Computed values

A nitrogen-for-oxygen substitution (N_{O}) in a sheet of Sr2ZnO2I2 (1 in 8) was studied in PBEsol, where its work function Φ equals 5.6 eV. A free-standing 2D crystal of HfTiVSe6 (Cm) (2 layers) was studied in vdW-DF-cx, where its work function Φ equals 5.6 eV. the La4Pd2Ag5(100) surface (P2/m) (22.1 Å film) was studied in mTASK, where its work function Φ equals 2.8 eV. the ScNbGe(001) surface (P4/nmm) (7.4 Å film) was studied in HSE06, where its work function Φ equals 2.5 eV. the Nb2AuC(11-20) surface (R3m) (7.8 Å film) was studied in PBEsol, where its work function Φ equals 3.8 eV. Within r2SCAN, the Fe4Co3PtNi2(110) surface (P4mm) (6.0 Å film) is found to have a work function Φ of 4.9 eV. Within EV93, the (001) surface of Zr2CuSi4 (Cmcm) (9.2 Å film) is found to have a work function Φ of 4.0 eV. A chlorine-for-selenium substitution (Cl_{Se}) in a sheet of PtSSe (1 in 12) was studied in AM05 (remark: doubtful), where its work function Φ equals 4.9 eV. Within LDA, a (001) film of LaCuIn2 (about 11 Å thick (on the ordered crystal's own axes), with Cd for the outermost In) is found to have a work function Φ of 4.1 eV. Within PBEsol, a neutral V vacancy in a sheet of VSe2 (36-atom cell) is found to have a work function Φ of 5.0 eV. the MoAl4(001) surface (I4/m) (10.5 Å film) was studied in r²SCAN+SOC, where its work function Φ equals 4.5 eV. A slab cut parallel to the (10-10) plane of YNi2Ge (about 10 Å thick (on the ordered crystal's own axes), with Au for the outermost Ni) was studied in PBEsol, where its work function Φ equals 3.7 eV. Within PBEsol, the Nb2Ni3Si(10-10) surface (P63/mmc) (8.3 Å film) is found to have a work function Φ of 4.3 eV. A slab cut parallel to the (001) plane of Pd2Ni (about 12 Å thick ({110} on the underlying cubic axes), with Rh for the outermost Pd) was studied in r2SCAN, where its work function Φ equals 4.3 eV. Within HSE06, the (110) surface of Mg4RhNi (P4/mmm) (4.4 Å film) is found to have a work function Φ of 3.7 eV. the Y6SbTe3S2(010) surface (C2/m) (18.5 Å film) was studied in r²SCAN+rVV10, where its work function Φ equals 2.9 eV. the CoCu2Al2(110) surface (I4mm) (6.3 Å film) was studied in r²SCAN+rVV10, where its work function Φ equals 4.8 eV. Within r2SCAN, a slab cut parallel to the (001) plane of In6GaBi2 (about 8 Å thick (on the ordered crystal's own axes)) is found to have a work function Φ of 3.7 eV. Within PBEsol, the RuRhCoAl(11-20) surface (P3m1) (4.1 Å film) is found to have a work function Φ of 4.3 eV. The (110) surface of Ca3Zn2Ga (P4/mmm) (10.2 Å film) was studied in PBEsol, where its work function Φ equals 3.0 eV. the Ta2Nb2Ru(110) surface (I4/mmm) (6.8 Å film) was studied in r2SCAN, where its work function Φ equals 4.5 eV. Within optPBE-vdW, the MgYPd4Sn2(10-10) surface (R-3m) (6.7 Å film) is found to have a work function Φ of 4.0 eV. The (101) surface of Ca4ZrPd5 (P4/mmm) (10.1 Å film) was studied in rev-vdW-DF2, where its work function Φ equals 3.4 eV. A (0001) film of Ta2Nb5 (about 13 Å thick ({111} on the underlying cubic axes), with V for the outermost Ta) was studied in r2SCAN (remark: doubtful), where its work function Φ equals 3.9 eV. Within HSE06, the TaW2Mo8(100) surface (C2/m) (11.2 Å film) is found to have a work function Φ of 3.8 eV. A phosphorus-for-sulfur substitution (P_{S}) (site 1 of 3) in a sheet of TaWS3Se (1 in 18) was studied in r²SCAN+SOC (remark: doubtful), where its work function Φ equals 5.7 eV. the delta-Pd2Al3(10-10) surface (P-3m1) (18.2 Å film) was studied in LDA, where its work function Φ equals 4.8 eV. Within HSE06, the LaPdCd(10-10) surface (P-62m) (13.2 Å film) is found to have a work function Φ of 2.9 eV. Within LDA, the Sc5GeTe4(100) surface (I4/m) (13.7 Å film) is found to have a work function Φ of 3.5 eV. Within PBEsol, the (10-10) surface of kotulskite (PdTe) (P63/mmc) (10.8 Å film) is found to have a work function Φ of 4.8 eV. Within r2SCAN, the Ti2MoFe(110) surface (P4/mmm) (8.5 Å film) is found to have a work function Φ of 4.4 eV. Within HSE06, the Ba2Zn(101) surface (I4/mcm) (13.7 Å film) is found to have a work function Φ of 2.4 eV.